First-principles data

PBEsol gives the (1 1 0) Mg3BN3 surface (P4/mmm, #123) (8.7 Å thick film) an ionization energy of 3.86 eV.
r2SCAN predicts that the (11-20) Ti6GaC surface (R-3, #148) (11.6 Å thick film) has an average nearest-neighbor distance of 2.150 Å, an extent of the slab's atomic coordinates along the surface normal of 10.64 Å and a shortest interatomic distance d_min of 1.988 Å.
HSE06 gives Fe replacing Ru (next to 4 Al and 4 Ti) in Ti3Ru4Al (Pmmm, #47) (1/16 substitution) a substitutional energy of 2.24 eV.
HSE06 gives Hf4Cr2CN5 (P-3m1, #164) a maximum atom-resolved spin moment of 2.617 μ_B.
PBEsol predicts that Li2Ta3N5 (C2/m) has a formation energy from the elements of -1.25 eV/atom.
r2SCAN+rVV10 predicts that ZrIrNi (P21/m, #11) has a cell volume per atom of 15.7 Å^3/atom.
PBEsol gives Fr2KCdF6 (I4/m, #87) (remark: doubtful: the average over energy may be far from the value at the Fermi level itself, and can even change the other way) a density of electronic states g(E) within roughly 0.4 eV on either side of the Fermi level of 0.610 states/eV per atom.
MS-B86bl gives a neutral interstitial O atom in Ca5Sn2Sb (I4/mcm, #140) (supercell size: 32 atoms) a density of electronic states g(E) within roughly 0.4 eV on either side of the Fermi level of 0.273 states/eV per atom.
RS-DDH predicts that S replacing Cl (3-fold site) in Y2NCl3 (Pbcn, #60) (1/12 substitution) has a calculated largest Eg near the Fermi energy of 2.859 eV, a calculated energy gap between occupied and unoccupied states of 2.300 eV, a net spin magnetic moment per cell of 1 μ_B and a maximum atom-resolved spin moment of 0.518 μ_B.
LDA gives the (0 1 0) Ga4NP2As surface (Cm, #8) (5.6 Å thick film) a CBM depth below vacuum of 4.96 eV.
r2SCAN predicts that the (11-20) SrPdTe surface (P-6m2, #187) (4.6 Å thick film) has a calculated bandgap energy of 1.37 eV.
r2SCAN+D4 predicts that a 2D sheet of CuTeSeCl (P21/c, #14) (3 monolayers) has an energy of cleavage of 0.33 J/m^2.